Computed values

Within AM05, Ge1 Ti2 in P-62m, No. 189 is found to have an electronic density of states near the Fermi level (within about 0.4 eV) of 0.728 states/eV per atom.
Within DFT (LDA), L12 AuCu3 is found to have an electronic density of states near the Fermi level (within about 0.4 eV) of 0.286 states/eV per atom.
A C dopant on a N site in Ge1 N2 Sc3 in P63/mmc, No. 194 (1 in 12) was studied in hybrid DFT (HSE06), where its electronic density of states near the Fermi level (within about 0.4 eV) equals 0.179 states/eV per atom.
La2 Ni2 Sn1 in P4/mbm, No. 127 was studied in DFT (PBEsol), where its electronic density of states near the Fermi level (within about 0.4 eV) equals 0.719 states/eV per atom.
Cu6 Pt1 in R-3m, No. 166 was studied in DFT (PBEsol), where its electronic density of states near the Fermi level (within about 0.4 eV) equals 0.311 states/eV per atom.
A K dopant on a La site in Fe1 In8 La2 in P4/mmm, No. 123 (1 in 8) was studied in HISS (remark: not the ground state), where its electronic density of states near the Fermi level (within about 0.4 eV) equals 0.363 states/eV per atom, its spin polarisation of the electronic states near the Fermi level equals -1.08 % and its largest on-site spin moment equals 3.177 Bohr magnetons.
A Co dopant on an Al site in Heusler TiCu2Al (1 in 8) was studied in TM, where its electronic density of states near the Fermi level (within about 0.4 eV) equals 0.438 states/eV per atom, its spin polarisation of the electronic states near the Fermi level equals -6.87 % and its largest on-site spin moment equals 1.666 Bohr magnetons.
Within optB88-vdW, Co7 Rh1 in P-6m2, No. 187 is found to have an electronic density of states near the Fermi level (within about 0.4 eV) of 1.183 states/eV per atom, a spin polarisation of the electronic states near the Fermi level of -24.06 % and a largest on-site spin moment of 1.673 Bohr magnetons.
C2 In1 Nb4 Ni1 in P-6m2, No. 187 was studied in hybrid DFT (HSE06), where its electronic density of states near the Fermi level (within about 0.4 eV) equals 0.361 states/eV per atom.
Within hybrid DFT (HSE06), Ca3Pd9B2Ge in P-3m1 is found to have an electronic density of states near the Fermi level (within about 0.4 eV) of 0.279 states/eV per atom.
Within SOGGA11, a neutral Ta vacancy defect in In1 Ta3 in Pm-3n, No. 223 (32-atom cell) is found to have an electronic density of states near the Fermi level (within about 0.4 eV) of 1.106 states/eV per atom.
Within SOGGA11, Al13 Co4 in Pnnm, No. 58 is found to have an electronic density of states near the Fermi level (within about 0.4 eV) of 0.309 states/eV per atom.